DFT results

## Cs₃RbN₆I₂ (P4, #75)
r2SCAN results
static permittivity: 6

## BeHg₃Te₄ (I4̄2m, #121)
PET-OMAD-S (machine-learned potential) results
volume: 31 Å³ per atom

## Sc₅C₃N (P6₃mc, #186)
HSEsol results
calculated band gap: 0.6 eV

## NiAuIn (Imma, #74), [010] axis strained uniaxially by +2%
MACE-MPA-0 (machine-learned potential) results
energy relative to the unstrained cell: 1.400 meV/atom
uniaxial stress, positive in tension: 1.191 GPa

## La₂Zn₂AsSbO₂ (P4mm, #99), (001) in-plane biaxial strain of +1.6%
MACE-MPA-0 (machine-learned potential) results
volume: 21 Å³ per atom

## Ga₂Al₄N₅P (P3m1, #156), (112̄0) in-plane biaxial strain of +2.25%
r2SCAN results
volume: 12 Å³ per atom

## MgSnO₃ (Amm2, #38)
MS1 results
calculated band gap: 1.8 eV
experiment: MgSnO3 (phase not stated): optical gap = 3.38 eV (film, direct allowed, spray-deposited from 1:1 Mg:Sn solution, annealed at 500 C, Tauc plot)

## ZrSn2S6 (R-3)
rVV10 results
volume: 24 Å³ per atom